At the DFT-PBEsol level, delta-Ni$_{2}$Al$_{3}$ shows a product of resistivity and electron mean free path along the c direction of 18.40 10⁻¹⁶ Ω m². According to DFT-PBEsol, LiIr (space group P-6m2) has a product of resistivity and electron mean free path along the c direction of 864.9 10⁻¹⁶ Ω m². At the DFT-PBE level, Ta2NbN3 (space group P-6) shows a product of resistivity and electron mean free path along the c direction of 36.77 10⁻¹⁶ Ω m². At the DFT-PBE level, tetragonal HfTaNbN$_{3}$ (space group I4mm, No. 107) (remark: doubtful) shows a product of resistivity and electron mean free path along the c direction of 20.64 10⁻¹⁶ Ω m². According to DFT-PBEsol, trigonal HfTa$_{2}$CN$_{2}$ (space group P3m1, No. 156) has a product of resistivity and electron mean free path along the c direction of 7.346 10⁻¹⁶ Ω m². According to vdW-DF-cx, merenskyite (palladium ditelluride) has a product of resistivity and electron mean free path along the c direction of 13.40 10⁻¹⁶ Ω m². At the DFT-PBE level, hexagonal close-packed cadmium metal shows a product of resistivity and electron mean free path along the c direction of 10.27 10⁻¹⁶ Ω m². At the DFT-PBE level, tetragonal NaGa$_{4}$ (space group I4/mmm, No. 139) shows a product of resistivity and electron mean free path along the c direction of 46.68 10⁻¹⁶ Ω m². At the DFT-PBEsol level, hcp ruthenium metal (space group P6$_{3}$/mmc, No. 194) shows a product of resistivity and electron mean free path along the c direction of 3.771 10⁻¹⁶ Ω m². At the DFT-PBE level, alpha-tungsten carbide (at 12 gigapascals) shows a product of resistivity and electron mean free path along the c direction of 28.41 10⁻¹⁶ Ω m². At the DFT-PBEsol level, tetragonal BaIr$_{2}$B$_{2}$ (space group I4/mmm, No. 139) shows a product of resistivity and electron mean free path along the c direction of 37.06 10⁻¹⁶ Ω m². According to DFT-PBE, trigonal NiCuSn$_{3}$ (space group P3m1, No. 156) has a product of resistivity and electron mean free path along the c direction of 9.222 10⁻¹⁶ Ω m². According to DFT-PBEsol, trigonal NbZr$_{2}$N$_{3}$ (space group P$\bar{3}$m1, No. 164) (using the HfZr$_{2}$N$_{3}$ cell parameters) has a product of resistivity and electron mean free path along the c direction of 8.240 10⁻¹⁶ Ω m². At the DFT-PBEsol level, hexagonal NiCu (space group P$\bar{6}$m2, No. 187) shows a product of resistivity and electron mean free path along the c direction of 10.57 10⁻¹⁶ Ω m². According to DFT-PBE, tetragonal RuPtNiAl$_{3}$ (space group P4mm, No. 99) has a product of resistivity and electron mean free path along the c direction of 31.59 10⁻¹⁶ Ω m². According to DFT-PBEsol, hcp yttrium has a product of resistivity and electron mean free path along the c direction of 6.172 10⁻¹⁶ Ω m². At the PBE+D3(BJ) level, trigonal TaMoSSe$_{3}$ (space group P3m1, No. 156) shows a product of resistivity and electron mean free path along the c direction of 297.8 10⁻¹⁶ Ω m². According to DFT-PBE, trigonal SrAl$_{2}$Ge$_{2}$ (space group P$\bar{3}$m1, No. 164) (using the SrAl$_{2}$Si$_{2}$ cell parameters) has a product of resistivity and electron mean free path along the c direction of 199.0 10⁻¹⁶ Ω m². At the DFT-PBE level, hexagonal Ta$_{2}$MoN$_{3}$ (space group P$\bar{6}$, No. 174) shows a product of resistivity and electron mean free path along the c direction of 13.30 10⁻¹⁶ Ω m². At the DFT-PBEsol level, trigonal iridium ditelluride shows a product of resistivity and electron mean free path along the c direction of 18.88 10⁻¹⁶ Ω m². At the PBE+D3(BJ) level, rhombohedral TaS$_{2}$ (tantalum(IV) sulfide) (space group R$\bar{3}$m, No. 166) shows a product of resistivity and electron mean free path along the c direction of 90.44 10⁻¹⁶ Ω m² and an energy difference ΔE with respect to the trigonal prismatic 2H phase of 29.19 meV per atom. At the PBE+D3(BJ) level, trigonal Pt$_{2}$Te$_{2}$SeS (space group P3m1, No. 156) shows a product of resistivity and electron mean free path along the c direction of 27.28 10⁻¹⁶ Ω m². According to DFT-PBEsol, trigonal VTi$_{2}$C$_{2}$N (space group P$\bar{3}$m1, No. 164) has a product of resistivity and electron mean free path along the c direction of 18.93 10⁻¹⁶ Ω m². At the DFT-PBEsol level, tetragonal SrFe$_{2}$As$_{2}$ (Sr-122) (space group I4/mmm, No. 139) shows a product of resistivity and electron mean free path along the c direction of 19.22 10⁻¹⁶ Ω m². According to PBE+D3(BJ), TiPtSSe3 (space group P3m1) has a product of resistivity and electron mean free path along the c direction of 103.2 10⁻¹⁶ Ω m² and an isotropic Poisson ratio (VRH) of 0.244. According to DFT-PBE, W4Nb (space group I4/mmm) has a product of resistivity and electron mean free path along the c direction of 13.86 10⁻¹⁶ Ω m². According to DFT-PBE, ThCr2Si2-type Ni$_{2}$KSe$_{2}$ has a product of resistivity and electron mean free path along the c direction of 33.62 10⁻¹⁶ Ω m². At the DFT-PBEsol level, hexagonal Nb$_{2}$MoN$_{3}$ (space group P$\bar{6}$m2, No. 187) shows a product of resistivity and electron mean free path along the c direction of 16.56 10⁻¹⁶ Ω m². According to DFT-PBEsol, Lu (space group P63/mmc) (at 6 GPa) has a product of resistivity and electron mean free path along the c direction of 5.426 10⁻¹⁶ Ω m². At the DFT-PBE level, ZrVSi2 (space group R-3m) shows a product of resistivity and electron mean free path along the c direction of 14.91 10⁻¹⁶ Ω m². At the DFT-PBE level, trigonal YCd$_{2}$Ge$_{2}$ (space group P$\bar{3}$m1, No. 164) shows a product of resistivity and electron mean free path along the c direction of 15.38 10⁻¹⁶ Ω m². According to DFT-PBE, tetragonal LuNi$_{2}$Si$_{2}$ (space group I4/mmm, No. 139) (using the HfNi$_{2}$Si$_{2}$ cell parameters) has a product of resistivity and electron mean free path along the c direction of 6.524 10⁻¹⁶ Ω m².